First-principles data

Co2Al5 intermetallic [P63/mmc], vanadium substituting for aluminum (next to 6 Al and 6 Co), site fraction 1/20 by LDA → D(E) averaged from about 0.4 eV below to about 0.4 eV above EF 0.359 states/eV per atom
Heusler InCo2Fe by LDA → D(E) averaged from about 0.4 eV below to about 0.4 eV above EF 0.828 states/eV per atom, spin polarisation in the vicinity of the Fermi level -42.32 %, largest local magnetic moment (spin contribution) 2.757 μB
niobium palladium silicide NbPdSi [Pnma], cobalt substituting for palladium (Co_Pd), site fraction 1/8 by r2SCAN → D(E) averaged from about 0.4 eV below to about 0.4 eV above EF 0.539 states/eV per atom
A15 SnNb3 [Pm-3n] by r2SCAN+rVV10+SOC → D(E) averaged from about 0.4 eV below to about 0.4 eV above EF 1.099 states/eV per atom